Computed values

Compound	Space group	System	Theory	Remark	Result
Ti2GaCuO6	R3, No. 146	under biaxial strain of -2.4% in the (10-10) plane	mBJ	doubtful	average electron effective mass 3.80 m_e
BaMg2AsBi	P3m1	-	PET-OMat-S (machine-learned potential)	-	energy per atom referenced to the Cm-ordered phase with 50% unlike pairs 0.073 meV atom⁻¹
InRhFeHf	P4/nmm, No. 129	-	GGA-PBEsol	-	N(E) within ~0.4 eV of E_F 0.387 states/eV per atom; ΔE vs. F-43m order -25.96 meV atom⁻¹
GaAlAg2Se4	I-4, No. 82	under biaxial strain of +0.8% in the (001) plane	GGA-PBEsol	-	reciprocal of the direction-averaged inverse hole effective mass 0.220 m_e; ΔE vs. the undeformed cell 0.505 meV atom⁻¹; average in-plane stress (tensile positive) 0.433 GPa
In3AuSb2Te2	P-4m2, No. 115	-	vdW-DF-C09	-	computed energy band gap 0.00 eV
WZn3N4	I-42m, No. 121	-	r²SCAN	doubtful	reciprocal of the direction-averaged inverse hole effective mass 0.852 m_e
CsPo	Pbam, No. 55	under biaxial strain of +3% in the (001) plane	HSE	-	maximum first-shell Po–neighbour separation r_max 2.981 angstrom; lattice strain Δd/d_0 of the (001) planes -1.126 %
Hf3Zr2SSe9	P3m1	-	HSE06+D3(BJ)	-	computed minimum direct band gap 1.854 eV
SrNa2Se2	P-3m1, No. 164	under biaxial strain of +1% in the (11-20) plane	r²SCAN	-	reciprocal of the direction-averaged inverse hole effective mass 0.763 m_e; ΔE vs. the undeformed cell 0.984 meV atom⁻¹; average in-plane stress (tensile positive) 0.649 GPa
GaRhGd	Cmcm, No. 63	-	r²SCAN	doubtful: it includes the strain energy of another functional's geometry	heat of formation -0.85 eV/atom
Tl2SeCl4Br2	I4/mmm, No. 139	-	GGA-PBEsol	-	average electron effective mass 0.43 m_e
Nb3Pd4Si4	Immm	-	HSE	-	computed energy band gap 0.00 eV